{"compound": "Co3PtNi2", "space_group": "#156", "method": "N12", "total magnetic moment per atom [Bohr magnetons per atom]": 1.05}
{"compound": "CdMnSSe", "space_group": "#25", "system": "ferromagnetic", "method": "SCAN+rVV10", "total magnetic moment per atom [Bohr magnetons per atom]": 1.25}
{"compound": "pyrochlore Lu2V2O7", "space_group": "Fd-3m", "system": "at 6 GPa", "method": "DFT-PBEsol", "total magnetic moment per atom [Bohr magnetons per atom]": 0.18, "experiment": "Lu2V2O7 (pyrochlore, Fd-3m) at ambient pressure: saturation moment per atom 0.169 μB (4.2 K)"}
{"compound": "MnNi5", "space_group": "#44", "system": "constrained to the MnPd5 lattice", "method": "DFT-PBEsol", "total magnetic moment per atom [Bohr magnetons per atom]": 0.41}
{"compound": "MnMoCo6Ga4", "space_group": "#139", "method": "DFT-r2SCAN", "total magnetic moment per atom [Bohr magnetons per atom]": 0.73}
{"compound": "Fe2Rh5Ni", "space_group": "#139", "method": "DFT-PBEsol", "total magnetic moment per atom [Bohr magnetons per atom]": 0.00}
{"compound": "NiCrF5", "space_group": "#15", "method": "vdW-DF-C09", "total magnetic moment per atom [Bohr magnetons per atom]": 0.70}
{"compound": "Ca2CoCuN2", "space_group": "#47", "method": "DFT (LDA)", "total magnetic moment per atom [Bohr magnetons per atom]": 0.00}
{"compound": "Co2Mg3", "space_group": "P-3m1", "system": "on the lattice of Co2In3", "method": "DFT-r2SCAN", "total magnetic moment per atom [Bohr magnetons per atom]": 0.59}
{"compound": "Fe3CoNi8", "space_group": "#65", "method": "DFT-PBEsol", "total magnetic moment per atom [Bohr magnetons per atom]": 1.25}
{"compound": "Fe6Si", "space_group": "#166", "method": "DFT-r2SCAN", "total magnetic moment per atom [Bohr magnetons per atom]": 2.00}
{"compound": "WFe2Ni", "space_group": "#123", "method": "DFT (LDA)", "total magnetic moment per atom [Bohr magnetons per atom]": 0.00}